Calculated properties

Within r2SCAN, Ir2PdAl8 in Immm is found to have an absorption of a small sphere in water (400 to 700 nm) of 13 μm²/μm³ and an absorption of a small sphere in water (700 to 1350 nm) of 4.8 μm²/μm³. Within r2SCAN shifted to the HSE06 gap, Pr$_2$H$_4$S in R$\bar{3}$m, No. 166 is found to have a refractive index at 589 nm (across c) of 2.96 and a refractive index at 589 nm (along c) of 2.58. Within r2SCAN+U, Bi$_2$FeGaO$_6$ in P1, No. 1 is found to have a bulk modulus of 82 GPa. Hf$_2$FeAl in P4/mmm, No. 123 was studied in r2SCAN, where its mean interband ε2 from 800 to 2500 nm equals 31. Co7Ni5 in Pmm2 was studied in r2SCAN, where its net magnetic moment equals 1.36 μB/atom. CaNi$_4$C in P6/mmm, No. 191 was studied in r2SCAN, where its net magnetic moment equals 0.00 μB/atom. Cu$_2$GaS$_3$ in Cc, No. 9 was studied in r2SCAN, where its states at the Fermi level equals 0.50 per eV per atom. CoPtCl$_6$ in C2/c, No. 15 was studied in r2SCAN+U+rVV10, where its Curie Weiss temperature equals -4.1 K. Within r2SCAN, BaCuPd$_2$F$_8$ in P$\bar{1}$, No. 2 is found to have a net magnetic moment of 0.00 μB/atom. CaRh$_2$IrGa$_4$ in R$\bar{3}$m, No. 166 was studied in r2SCAN, where its calculated band gap equals 0.00 eV. LuCuIn in P$\bar{6}$2m, No. 189 was studied in r2SCAN, where its plasma frequency equals 4.08 eV, its rms Fermi velocity equals 6.36 ×10⁵ m/s, its resistivity times mean free path equals 19.6 ×10⁻¹⁶ Ω m², its lowest plasma frequency equals 2.68 eV, its highest plasma frequency equals 5.96 eV and its resistivity times mean free path along best axis equals 9.50 ×10⁻¹⁶ Ω m². CrTi$_5$(PO$_4$)$_6$ in P1, No. 1 was studied in r2SCAN+U, where its site moments (Cr) equals -2.37 μB. Within r2SCAN, ScPdCuAu in I$\bar{4}$m2, No. 119 is found to have an elastic constant (C11) of 185 GPa, an elastic constant (C12) of 139 GPa, an elastic constant (C13) of 113 GPa, an elastic constant (C33) of 207 GPa, an elastic constant (C44) of 67.2 GPa and an elastic constant (C66) of 94.9 GPa. Within HSE06, C$_9$H$_{18}$Cl$_4$N$_3$O$_2$P$_3$ in P$\bar{1}$, No. 2 is found to have a calculated band gap of 5.86 eV. FeZn$_3$ in Pm$\bar{3}$m, No. 221 was studied in r2SCAN, where its states at the Fermi level per eV per atom of its element (Fe 3d) equals 0.86 and its states at the Fermi level per eV per atom of its element (Zn 3d) equals 0.009. Rb3TcO3 in Cmcm was studied in r2SCAN, where its energy above hull equals 0.0 meV/atom, its cohesive energy equals 3.94 eV/atom and its density equals 4.13 g/cm³. Ti$_2$MoIn in P4/mmm, No. 123 was studied in r2SCAN, where its mean interband ε2 from 800 to 2500 nm equals 26. Within r2SCAN, Cs4BaP6O18 in P31c is found to have a mean electron effective mass of 0.51 m_e. Ba$_3$Sr$_3$Sb$_2$P$_4$ in P$\bar{6}$2m, No. 189 was studied in r2SCAN+rVV10, where its shear modulus equals 21.5 GPa, its Young's modulus equals 54.8 GPa, its Poisson ratio equals 0.28, its density equals 4.30 g/cm³, its hydrostatic bulk modulus equals 40.8 GPa and its universal anisotropy index equals 0.09. K$_2$LiCaBr$_5$ in Cmc2$_1$, No. 36 was studied in r2SCAN+rVV10, where its distance to the next valence band equals 0.00 eV. Hf$_3$Ni$_2$RhGa$_3$ in P$\bar{6}$2m, No. 189 was studied in r2SCAN, where its interband ε2 (3 eV) equals 18 and its interband ε2 (5 eV) equals 11. CsTlSn2F6 in Amm2 was studied in r2SCAN+rVV10, where its hole mass (along b) equals 0.72 m_e, its hole mass (along a) equals 1.8 m_e and its hole mass (along c) equals 6.9 m_e. Within r2SCAN+rVV10, NaPaTe$_2$ in R$\bar{3}$m, No. 166 is found to have a largest spin moment within a sphere of 1.47 μB. Rb$_2$TiPoS$_2$ in Cmcm, No. 63 was studied in r2SCAN+rVV10, where its hole mass (along b) equals 0.38 m_e, its hole mass (along c) equals 0.96 m_e and its hole mass (along a) equals 18 m_e.